{"compound": "clean (0001) surface of ruthenium in comparison with amorphous HfO2 bearing 6.7 OH per square nanometer", "system": "initial uptake of (cyclopentadienyl)trimethoxohafnium after the inhibitor bis(dimethylamino)dimethylsilane (100 Pa; a layer with a one-molecule gap in each cell wherever it stays), precursor at 10 Pa", "method": "transition-state theory on r2SCAN+rVV10 (no better than guessing on published processes)", "remark": "this method missed its lab check on sticking probabilities; first steps on ideal surfaces, not a film's selectivity; one patch of a glass that a learned potential made; this approach missed its lab check on selectivity; uptake on HfO2 may be too high; uptake on Ru(0001) may be too high", "orders of magnitude by which uptake on Ru(0001) is faster than on HfO2 at 150 °C": 0.0, "orders of magnitude by which uptake on Ru(0001) is faster than on HfO2 at 250 °C": 0.0, "orders of magnitude by which uptake on Ru(0001) is faster than on HfO2 at 350 °C": -0.3}
{"compound": "pristine (100) surface of TiN", "system": "reaction thiophene → C4H3S* + H* (by C-H scission, on the surface's metal atoms), 1.16 nm² cell, gas at 10 Pa", "method": "transition-state theory on rev-vdW-DF2//r2SCAN+rVV10", "remark": "this method missed its lab check on sticking probabilities; assumes that the H is carried off", "log10 of the net rate per site in s⁻¹ at 150 °C, for this reaction in the absence of competing ones": -7.7, "log10 of the net rate per site in s⁻¹ at 250 °C, for this reaction in the absence of competing ones": -6.1, "log10 of the net rate per site in s⁻¹ at 350 °C, for this reaction in the absence of competing ones": -5.0, "log10 of the net rate per site in s⁻¹ at 450 °C, for this reaction in the absence of competing ones": -4.1}
{"compound": "HfF4(100)", "system": "reaction Hf* + 4 F* + 2 CF3COOH(g) → Hf vacancy + HfF2(CF3COO)2(g) + 2 HF(g) at a top Hf atom (originally bonded to 6 F), 1.52 nm² cell", "method": "ωB97M-V//r2SCAN+rVV10", "remark": "r2SCAN+rVV10 missed its lab check on which materials etch", "overall reaction energy per removed atom [eV]": 3.99}
{"compound": "a-InGaZnO (In:Ga:Zn = 5:1:3)", "system": "In atom (bonded to 5 O at 2.02 to 2.20 Å), defect-free, quenched sample 3", "method": "r2SCAN with semicore states", "remark": "such values missed their lab check, which had only other elements; a learned potential made the glass", "¹¹⁵In quadrupole coupling C_Q (eQV_zz/h) [MHz]": -177}
{"compound": "monoclinic ZrO2, space group P21/c, doped with strontium (3.12% of cation sites) and containing 1.56% compensating oxygen vacancies", "system": "clamped to the polar phase's (001) plane at +1% biaxial strain, in its own lowest orientation, one quasi-random Zr31SrO63 cell", "method": "LDA", "remark": "not checked against measurements", "energy difference from the polar Pca2_1 film, E − E_film(Pca2_1) [meV per formula unit]": -29.0}
{"compound": "carbon at a Σ19 [1-10](116) symmetrical tilt grain boundary in body-centered cubic molybdenum", "system": "1.63 solute atoms per nm²", "method": "RPBE", "remark": "the same calculation in r2SCAN missed its lab check", "segregation energy at the most favorable segregation site, referenced to the lowest-energy bulk Mo site (negative means segregation is favorable) [eV]": -2.24}
{"compound": "dititanium nitride (Ti2N)", "space_group": "P4_2/mnm", "system": "dissolved Pt, rich limits set by the pure elements or spontaneous vacancies, ignoring other compounds", "method": "RPBE on r2SCAN geometries", "remark": "the same calculation in r2SCAN missed its lab check", "Ti-rich equilibrium activation enthalpy of diffusion via V_Ti, with its most stable site as the zero of energy [eV]": 5.31, "equilibrium activation energy for diffusion by the Ti vacancy mechanism, relative to its most stable site (N-rich limit) [eV]": 3.19}
{"compound": "non-crystalline TiO2 with 4.1 surface OH groups per square nanometer", "system": "HfCl4 adsorbed on a full inhibitor layer of acetic acid (bound by AcOH + OH* → C2H3O2* + H2O; 4.1 per nm²), less one molecule per cell,, 1.46 nm² cell", "method": "ωB97M-V//r2SCAN+rVV10", "remark": "not checked against measurements; one patch of a glass that a learned potential made", "ΔE_ads for the molecularly adsorbed state (negative = stable) [eV]": -1.25}
{"compound": "C", "space_group": "Fd-3m", "system": "Re on C's site, with the pure elements as reservoirs", "method": "r2SCAN with HSE06 band edges", "remark": "not converged with the cell's size; not checked against measurements", "formation energy with the Fermi level at midgap [eV]": 12.64, "thermodynamically stable charge state at EF = E_VBM + Eg/2 [e]": 0.00}
{"compound": "thallium–lead neutral-atom pair in isolation", "system": "lowest electronic state found, relative to the separate atoms", "method": "scalar-relativistic Hartree-Fock", "remark": "not checked against measurements; lacks spin-orbit coupling, which matters here", "pair interaction energy at an interatomic distance of 1.2 Å [eV]": 184.5, "pair interaction energy at an interatomic distance of 1.3 Å [eV]": 121.3, "pair interaction energy at an interatomic distance of 1.4 Å [eV]": 79.62, "pair interaction energy at an interatomic distance of 1.5 Å [eV]": 52.60, "pair interaction energy at an interatomic distance of 1.6 Å [eV]": 34.94, "pair interaction energy at an interatomic distance of 1.8 Å [eV]": 15.62}
{"compound": "chd ligand loss on Ru(10-15) (RuO(chd)* → RuO* + chd*)", "system": "chd: 1,3-cyclohexadiene", "method": "rev-vdW-DF2", "remark": "this method missed its lab check", "activation energy from the adsorbed reactant [eV]": 0.52}
{"compound": "aqueous Si-O scission with F⁻ as the etching species (Si(OSiH3)(OH)2-OSiH3 cluster for SiO2)", "system": "3 further explicit waters, etchant at 1 mol/L, associative path", "method": "ωB97M-V/C-PCM//B3LYP-D4", "remark": "this method missed its lab check", "Gibbs free energy of association of the separated reactants into the reactant complex at 25 °C [kJ/mol]": 12.3, "ΔG_TS1 relative to the sum of the isolated reactants (Si–F bond making, T = 25 °C) [kJ/mol]": 34.0, "ΔGIM relative to the sum of the isolated reactants (adduct intermediate, T = 25 °C) [kJ/mol]": 22.3, "ΔG‡(TS2) with respect to the separated reactants for Si–O bond scission at 25 °C [kJ/mol]": 56.3, "Gibbs free energy of the product complex relative to the separated reactants at 25 °C [kJ/mol]": 31.7}
{"compound": "a-InGaZnO4", "system": "O atom (bonded to 1 In, 1 Ga and 1 Zn at 1.82 to 2.10 Å) (the lower in coupling of 2 such), defect-free, quenched sample 5", "method": "r2SCAN with semicore states", "remark": "such values missed their lab check; a learned potential made the glass", "C_Q (e²qQ/h) of ¹⁷O [MHz]": 5.70}
{"compound": "the gas-phase ion-pair formation e⁻ + SnMe2 → SnMe⁺ + CH3⁻ + e⁻", "method": "PBE0-D3(BJ)//ωB97X-D3(BJ)", "remark": "not checked against measurements", "thermodynamic threshold (T = 0 K) [eV]": 9.15}
{"compound": "silicon carbide (SiC)", "space_group": "P6_3mc", "system": "stacking fault (1,2) on (0001), 4H polytype, Zhdanov numbers counted towards the Si face", "method": "HSE06 on r2SCAN geometries", "fault-induced potential step ΔV (electron potential energy), crossing towards the cation face [eV]": 0.061}
{"compound": "antipolar orthorhombic Pbca HfO2", "system": "clamped to the polar phase's (011) plane at -2% biaxial strain, in its own lowest orientation", "method": "r²SCAN", "remark": "not checked against measurements", "energy difference from the polar Pca2_1 film, E − E_film(Pca2_1) [meV per formula unit]": -21.4}
{"compound": "Pca21-phase HfO2 containing Ce on 12.5% of the cation sites, the dopants grouped on adjacent sites", "system": "stress-free, Hf28Ce4O64 cell, single domain, axis 1 the long one and 3 along the polarization as counted from fluorite", "method": "HSE06", "remark": "not checked against measurements", "piezoelectric coefficient e33 [C/m2]": -1.42, "piezoelectric coefficient e31 [C/m2]": -1.86, "piezoelectric coefficient e32 [C/m2]": -1.44, "piezoelectric coefficient e15 [C/m2]": -0.27, "piezoelectric coefficient e24 [C/m2]": 0.52}
{"compound": "Ga-Zn-O in the amorphous phase (Ga:Zn at. ratio 5:1)", "system": "Ga atom (neighbours O at 1.85, 1.87 and 1.89 Å; H at 1.54 Å; nearest metal Ga at 3.02 Å; 1.54 Å from the defect) at interstitial H (charge -1; as H on metal; nearest metals Ga at 1.5 Å, Ga at 1.8 Å, Ga at 3.0 Å, Ga at 3.1 Å and Ga at 3.2 Å)", "method": "r²SCAN", "remark": "not checked against measurements; a learned potential made the glass; usually not the lowest form at this charge; without the cell's charged background, about 0.2 eV higher per unit of positive charge; with the core hole its sign may differ", "initial-state chemical shift of the Ga 1s binding energy from its mean in the defect-free film [eV]": -0.04, "Ga 1s BE shift (initial state only, same atom, defective minus pristine) [eV]": -0.23}
{"compound": "diamond cubic silicon", "system": "substitutional copper, charge +1, spin 1, about C3v symmetry, nucleus: Cu with 4 Si at 2.35 to 2.42 Å, part of the defect and with the most spin", "method": "PBEsol on HSE06 geometries", "remark": "the ground state is unsure", "site spin magnetisation (Voronoi-cell integration) [electrons]": 0.284}
{"compound": "clean (0001) face of Al2O3 in the alpha phase", "system": "surface Al atom (bonded to 3 O, and to Cl of the adsorbate; 0.5 Å above the adsorbate-free surface's top heavy atom) beside reacted Cl2 (split into Cl (on O) and Cl (on Al)), coverage 0.73 per nm²", "method": "PBEsol ΔSCF on r2SCAN+rVV10 geometries", "remark": "its lab check passed, but had no case like this; other products may be lower", "XPS chemical shift of Al 2p3/2 from the substrate component [eV]": -0.79}
{"compound": "a-Si3N4 with an areal density of 4.3 per nm² for NH2 and 4.3 per nm² for NH", "system": "reaction N-H* + Hf(NO3)4 → N-Hf(NO3)3* + HNO3 at a full inhibitor layer of acetic acid (bound by AcOH + NH2* → C2H3O2* + NH3; 4.3 per nm²), 1.16 nm² cell", "method": "r2SCAN+rVV10", "remark": "not checked against measurements; its edge-sharing tetrahedra may be unusually reactive; one patch of a glass that a learned potential made; the slab has a lower form", "energy of the adsorbed products relative to the separated reactants [eV]": 0.36, "overall reaction energy, separated reactants to separated products [eV]": 0.56}
{"compound": "wurtzite-type ZnO with magnesium on 25% of the cation sites, filling adjoining basal planes sequentially", "system": "stress-free, Zn36Mg12O48 cell", "method": "r²SCAN", "remark": "the same calculation in r2SCAN+rVV10 missed its lab check", "optical dielectric constant normal to the c-axis": 3.85, "optical dielectric constant along the c-axis": 3.80}
{"compound": "tetragonal rutile tin dioxide", "system": "substitutional aluminum impurity at the tin site complexed with a substitutional antimony impurity at the tin site, charge 0", "method": "r²SCAN", "remark": "such values missed their lab check, which had only other elements", "Sn 3d EB(defective) − EB(pristine) in the initial-state picture for an atom 4.7 Å from the defect centre [eV]": -0.09, "Sn 3d EB(defective) − EB(pristine) in the initial-state picture for an atom 4.9 Å from the defect centre [eV]": 0.25}
{"compound": "gas-phase reaction SiH3CH2CHCH2 → SiH3CHCHCH2 + H", "method": "ωB97M-V//PBE0-D3(BJ)", "remark": "not checked against measurements", "reaction enthalpy ΔrH at T = 298 K [kJ/mol]": 356.4}